Simulation summary

Fe3 Mo1 Si2 in P4/mmm, no. 123, +1.6% strain applied along the [001] axis
functional: HISS
theoretical bandgap: 0.00 eV

Al1 Ge1 Mn2 in I4mm, no. 107
functional: HSE06
mean Fermi velocity ⟨vF⟩: 3.675 10⁵ m/s

S4 Se1 Sn1 in P2/m, no. 10, at a pressure of 2 GPa
functional: rVV10
softest optical mode frequency at q = 0 (negative if unstable): 17.92 cm^-1

Mo5 Nb2 Ta4 W1 in I4/mmm, no. 139
functional: r2SCAN
enthalpy of formation: -0.16 eV per atom

Br1 I1 O1 Sr2 in C2/m, no. 12
functional: r²SCAN+D4
electron band mass: 0.36 m_0

HgCN2 (mercury(II) cyanamide) in P21/c, no. 14, +3% biaxial strain in (010), no Poisson relaxation
functional: rVV10
strain energy: 7.197 meV/atom
average in-plane stress (tensile positive): 2.209 GPa

ZnIr2Sn2 in P-3m1
functional: r2SCAN
mean atomic volume: 18.1 Å3/atom

Br6 Pb2 V1 in C2/m, no. 12
functional: rVV10
total magnetic moment per atom: 0.33 μ_B/atom

W3TiSe4Te4 in Pmm2
functional: r²SCAN+rVV10
softest optical mode frequency at q = 0 (negative if unstable): 20.56 cm^-1

SiP in C2/m, +1.5% uniaxial strain along [010]
functional: r²SCAN+D3(BJ)
strain energy: 2.258 meV/atom
longitudinal stress in uniaxial tension (+) or compression (−): 2.343 GPa

C1 Ge1 Si1 in Imm2, no. 44, -3% strain applied along the [100] axis
functional: PBEsol
softest optical mode frequency at q = 0 (negative if unstable): 121.4 cm^-1

HfPd5 in Cmmm
functional: RPA@r²SCAN
enthalpy of formation: -0.65 eV per atom